First-principles data

## Ca2VO4, (010) film, about 14 Å thick (on the ordered crystal's own axes)
HSE12s results
CBM depth below vacuum: 1.09 eV

## cubic AuMn2S4 (space group Fd-3m, #227), neutral Au on the S site, simulation box of 28 atoms
PBEsol+DMFT results
largest long-lived d-shell local moment in the paramagnetic state: 2.871 μB
maximum equal-time d-shell moment: 3.179 μB

## wolframite-type WMgO4(001) slab, 4.9 Å thick
PBEsol results
ionization potential: 7.78 eV

## tetragonal Pd2Mg4Ca (space group P4_2/mnm, #136)
PBEsol results
cell volume per atom: 20.7 Å3/atom

## tetragonal KRbBrI (space group P4/mmm, #123), Se-on-I substitution, substituted fraction x = 1/8
PET-OMat-S+D3(BJ) (machine-learned potential) results
substitution energy: 2.20 eV

## hexagonal Ni3Ru5(11-20) slab (space group P-6m2, #187), 5.3 Å thick
GAM results
remark: doubtful: it includes the strain energy of another functional's geometry
specific surface energy: 3.02 J/m²

## rhombohedral CoCr15Mo4Sc4 (space group R3m, #160)
LDA results
DOS within ~0.4 eV of EF: 0.979 states/eV per atom

## NaTaO3 (space group Cmcm)
r2SCAN results
calculated maximum gap around the Fermi energy: 2.909 eV
calculated occupied-unoccupied gap: 2.909 eV
experiment: NaTaO3 (phase not stated): band gap 4.0 eV (powder, NiO-loaded photocatalyst)

## orthorhombic Tl3Sr5 (space group Fmmm, #69), neutral Tl vacancy (10-fold site), simulation box of 32 atoms
r2SCAN results
mean outward NN displacement Δr around the defect: 0.111 Å
maximum change in position of a host atom: 0.127 Å

## monoclinic Sc2Fe2CSn2(010) slab (space group C2/m, #12), 5.1 Å thick
PBEsol results
DOS within ~0.2 eV of EF: 0.753 states/eV per atom
spin polarization ratio near the Fermi energy: -21.12 %
highest spin magnetic moment among all atomic sites: 1.358 μB

## trigonal Hg5CdTe6 (space group P3m1, #156), neutral Hg on the Te site (site 3 of 6), 36 atoms per supercell, pure elements as reference
HSE06 results
remark: doubtful: it includes the strain energy of another functional's geometry
E_f: 2.04 eV

## NbMoN2 (space group P63/mmc)
PBEsol results
DOS within ~0.4 eV of EF: 0.286 states/eV per atom

## monoclinic NbScO4 (space group C2/m, #12)
PBEsol results
G_Hill: 51.72 GPa
modulus of elasticity (Hill average): 140.4 GPa
Hill-averaged Poisson ratio: 0.357
polycrystalline longitudinal elastic wave velocity vl: 7.527 km/s
transverse acoustic velocity vT in polycrystalline form: 3.544 km/s

## rhombohedral Sr2AsCl(11-20) slab (space group R-3m, #166), 11.1 Å thick
TASK results
ionization potential: 3.20 eV

## monoclinic Nb2GeO6 (space group Cc, #9)
SOGGA results
ΔEf: -2.38 eV atom⁻¹

## tetragonal InIr8 (space group I4/mmm, #139)
r2SCAN results
DOS within ~0.2 eV of EF: 1.114 states/eV per atom